Computed values

When interstitial O at the perfect screw dislocation in Si (Fd-3m) (Burgers vector 1/2⟨110⟩, line along ⟨110⟩, core structure: glide set, reconstructed with a double period, one defect per 15.4 Å of line) is calculated with r2SCAN (remark: this method missed its lab check; the clean core has a lower form, which was corrected for), the defect–dislocation binding energy at EF = EV + 0.21 eV, positive for attraction is 1.35 eV and the defect–dislocation binding energy at EF = EV + 0.57 eV, positive for attraction is 1.35 eV. When Ga on Si's site at the C core of the basal 30° Shockley partial in SiC (P63mc) (4H polytype, Burgers vector 1/3⟨1-100⟩, line along ⟨11-20⟩, glide plane (0001), core structure: glide set, with its core atoms paired along the line, one defect per 12.3 Å of line) is calculated with HSE06 on r2SCAN geometries (remark: the same calculation in r2SCAN missed its lab check in Si), the defect–dislocation binding energy at EF = EV + 0.46 eV, positive for attraction is 0.84 eV and the defect–dislocation binding energy at EF = EV + 2.39 eV, positive for attraction is 0.43 eV. We ran HSE06 on r2SCAN geometries on interstitial H at the 30° Shockley partial in Ge (Fd-3m) (Burgers vector 1/6⟨112⟩, line along ⟨110⟩, glide plane (111), core structure: glide set, with its core atoms paired along the line, one defect per 16.1 Å of line) (remark: the same calculation in r2SCAN missed its lab check in Si; an electronic state is unsure) and found that its dislocation binding energy with the Fermi level at the middle of the band gap, positive if attractive, defect charge +1 in the bulk and -1 at the dislocation core is 0.70 eV, its Eb to the dislocation (q = +1, Eb > 0 attractive) is 0.62 eV and its Eb to the dislocation (q = -1, Eb > 0 attractive) is 0.86 eV. When Cu interstitial at the a+c mixed threading dislocation core in GaN (P63mc) (1/3⟨11-23⟩(1-100) slip system, dislocation line along [0001], lowest-energy core configuration found, 1 defect per 10.4 Å of dislocation length) is calculated with HSE06 on r2SCAN geometries (remark: the same calculation in r2SCAN missed its lab check in Si; the core shifts or is rebuilt, so it depends on the defects' spacing; may not be converged with the cell's size), the Eb to the dislocation (q = +1, Eb > 0 attractive) is 3.44 eV. When Al_Ir at the 1/2⟨110⟩ edge dislocation in Ir (Fm-3m) (1/2⟨110⟩(111) slip system, dislocation line along ⟨112⟩, one defect every 9.4 Å along the dislocation) is calculated with RPBE on PBEsol geometries (remark: the same calculation in r2SCAN missed its lab check in other metals), the defect–dislocation interaction energy, with attraction counted as positive is 0.45 eV. When Zn on Ga's site at the Ga core of the 30° Shockley partial in GaAs (F-43m) (Burgers vector 1/6⟨112⟩, line along ⟨110⟩, glide plane (111), core structure: glide set, with its core atoms paired along the line, one defect per 16.0 Å of line) is calculated with HSE06 on r2SCAN geometries (remark: the same calculation in r2SCAN missed its lab check in Si; includes the potential of a charged line, which depends on the cell), the dislocation binding energy with the Fermi level at the middle of the band gap, positive if attractive, defect charge -1 in the bulk and +1 at the dislocation core is 0.30 eV and the Eb to the dislocation (q = -1, Eb > 0 attractive) is 0.02 eV. When Ni_Rh at the 1/2⟨110⟩ edge dislocation in Rh (Fm-3m) (1/2⟨110⟩(111) slip system, dislocation line along ⟨112⟩, one defect every 9.3 Å along the dislocation) is calculated with r2SCAN on PBEsol geometries (remark: this method missed its lab check in other metals; relaxed with another moment than this method's), the defect–dislocation interaction energy, with attraction counted as positive is 0.34 eV. When Ge substituting for Ru at the basal ⟨a⟩ edge dislocation in Ru (P63/mmc) (dislocation with 1/3⟨11-20⟩ Burgers vector on the (0001) slip plane, line parallel to ⟨1-100⟩, supercell length 9.3 Å per defect along the line) is calculated with RPBE on PBEsol geometries (remark: the same calculation in r2SCAN missed its lab check in other metals), the defect–dislocation interaction energy, with attraction counted as positive is 1.37 eV.